First-principles data

At the LC-ωPBE-D3(BJ)/SMD//B3LYP-D4 level, HF2⁻-induced rupture of the Si–Cl bond of SiCl2(OH)-Cl in aqueous media (explicit solvation by 3 further H2O, 1 mol dm⁻³ etchant, by an associative mechanism) (remark: this method missed its lab check) shows a Gibbs energy of activation at 25 °C taken as the largest increase from the reactants or any preceding minimum of 40.7 kJ/mol and a log10 of the pseudo-first-order Eyring rate constant per bond in s⁻¹ at 25 °C and 1 mol/L etchant of 5.7.

According to PBE0-D3(BJ)/SMD//B3LYP-D4, the aqueous cleavage of the Ge-O bond of Ge(OH)2F-OSiH3 (a cluster model of SiGe's oxide) by HCl (3 further explicit waters, etchant at 1 mol/L, its parts already together, associative path) (remark: this method missed its lab check) has a Gibbs energy of activation at 25 °C taken as the largest increase from the reactants or any preceding minimum of 32.1 kJ/mol and a common logarithm of the transition-state theory (TST) rate per bond per second with 1 molar pre-associated etchant at 25 °C of 7.2.

At the ωB97M-V/C-PCM//B3LYP-D4 level, the aqueous cleavage of the Si-O bond of SiH-O at a corner of the cage Si4O6, whose other corners bear H (a cluster model of hydrogen silsesquioxane) by water (3 additional explicit water molecules, pure water, associative pathway, not the lowest one found) (remark: this method missed its lab check; rough, as a constrained structure stands in for a saddle) shows a Gibbs energy of activation at 25 °C taken as the largest increase from the reactants or any preceding minimum of 75.5 kJ/mol.

According to ωB97M-V/SMD//B3LYP-D4, the aqueous cleavage of the Si-C bond of SiF3-CH3 (a cluster model of a low-k organosilicate) by HF (4 further explicit waters, etchant at 1 mol/L, associative path) (remark: this method missed its lab check) has a Gibbs energy of activation at 25 °C taken as the largest increase from the reactants or any preceding minimum of 140.5 kJ/mol, a log10 of the pseudo-first-order Eyring rate constant per bond in s⁻¹ at 25 °C and 1 mol/L etchant of -11.8 and a log_10 of the per-bond second-order Eyring rate constant (M⁻¹ s⁻¹) at 25 °C in the dilute limit of -11.8.

At the ωB97M-V/C-PCM//B3LYP-D4 level, the aqueous cleavage of the Sn-O bond of Sn(OH)3-OSn(OH)3 (a cluster model of SnO2) by HF2⁻ (no further explicit waters, etchant at 1 mol/L, a path on which the metal first binds the new group) (remark: this method missed its lab check; the metal has fewer neighbors than in many solids, so may react far more easily than its film; the metal may hold too few waters; with so few waters the separated reactants lie too high, so the etchant seems too reactive; ωB97M-V's barriers on metals are below measured ones; forms with a further bridge, which can be much lower, were left out) shows a Δ‡G at 25 °C (greatest increase from the reactants or any preceding local minimum, counting those off the path) of 117.7 kJ/mol and a log10 of the pseudo-first-order Eyring rate constant per bond in s⁻¹ at 25 °C and 1 mol/L etchant of -7.8.

At the ωB97M-V/SMD//B3LYP-D4 level, the aqueous cleavage of the Si-N bond of Si(NHSiH3)3-NH2 (a cluster model of silicon nitride) by OH⁻ with N(CH3)4⁺ (3 further explicit waters, etchant at 1 mol/L, its parts already together, associative path) (remark: this method missed its lab check; ωB97M-V's Si-N barriers are far below those from measured etch rates) shows a Gibbs energy of activation at 25 °C taken as the largest increase from the reactants or any preceding minimum of 49.2 kJ/mol and a common logarithm of the transition-state theory (TST) rate per bond per second with 1 molar pre-associated etchant at 25 °C of 4.2.

At the PBE0-D3(BJ)/SMD//B3LYP-D4 level, hydrolytic cleavage of the silicon–oxygen bond of the SiO2 model compound Si(OSiH3)2(OH)-OSiH3 facilitated by aqueous NH3 (explicit solvation by 3 further H2O, 1 mol dm⁻³ etchant, by an associative mechanism) (remark: this method missed its lab check) shows a Gibbs energy of activation at 25 °C taken as the largest increase from the reactants or any preceding minimum of 57.1 kJ/mol and a log10 of the pseudo-first-order Eyring rate constant per bond in s⁻¹ at 25 °C and 1 mol/L etchant of 2.8.

According to DLPNO-CCSD(T)/CBS//B3LYP-D4 plus ωB97M-V/SMD solvation, the aqueous cleavage of the Si-O bond of Si(OCH3)2(CH=CH2)-OCH3 by OH⁻ (3 further explicit waters, etchant at 1 mol/L, associative path) (remark: this method missed its lab check) has a Gibbs energy of activation at 25 °C taken as the largest increase from the reactants or any preceding minimum of 75.2 kJ/mol and a log10 of the pseudo-first-order Eyring rate constant per bond in s⁻¹ at 25 °C and 1 mol/L etchant of -0.4.

At the ωB97M-V/SMD//B3LYP-D4 level, the aqueous cleavage of the Si-N bond of Si(NH2)3-N(SiH3)2 (a cluster model of silicon nitride) by water (helped by ethylenediamine) (3 further explicit waters, etchant at 1 mol/L, a second alternative to the lowest path found, associative path) (remark: this method missed its lab check; ωB97M-V's Si-N barriers are far below those from measured etch rates) shows a Gibbs energy of activation at 25 °C taken as the largest increase from the reactants or any preceding minimum of 88.8 kJ/mol.

At the PBE0-D3(BJ)/SMD//B3LYP-D4 level, the cleavage of the Ge–H bond in the germanium cluster model Ge(GeH3)2F–H by HF in aqueous solution (3 additional explicit waters, etchant concentration 1 mol/L, direct mechanism with no adduct formation, alternative to the lowest-energy path located) (remark: this method missed its lab check; ωB97M-V's barriers for Ge and SiGe are far above those from measured etch rates) shows a Gibbs energy of activation at 25 °C taken as the largest increase from the reactants or any preceding minimum of 120.4 kJ/mol.

According to r2SCAN-D4/SMD//B3LYP-D4, Hf-O bond breaking by HF(aq) in HfO2 modeled as a Hf(OH)3-OHf(OH)3 cluster (3 additional explicit water molecules, 1 M etchant, pathway in which the metal first binds the incoming group) (remark: this method missed its lab check; the metal has fewer neighbors than in many solids, so may react far more easily than its film; the metal may hold too few waters; ωB97M-V's barriers on metals are below measured ones; forms with a further bridge, which can be much lower, were left out) has a Gibbs energy of activation at 25 °C taken as the largest increase from the reactants or any preceding minimum of 50.5 kJ/mol and a log10 of the pseudo-first-order Eyring rate constant per bond in s⁻¹ at 25 °C and 1 mol/L etchant of 3.9.

According to LC-ωPBE-D3(BJ)/SMD//B3LYP-D4, the reaction in which peracetic acid oxidizes the Si–Ge bond of the SiGe model cluster SiH(GeH3)F–GeH3 in water (3 additional explicit water molecules, 1 M etchant, stepwise oxidation) (remark: this method missed its lab check; ωB97M-V's barriers for Ge and SiGe are far above those from measured etch rates) has a Gibbs energy of activation at 25 °C taken as the largest increase from the reactants or any preceding minimum of 94.0 kJ/mol and a log10 of the pseudo-first-order Eyring rate constant per bond in s⁻¹ at 25 °C and 1 mol/L etchant of -3.7.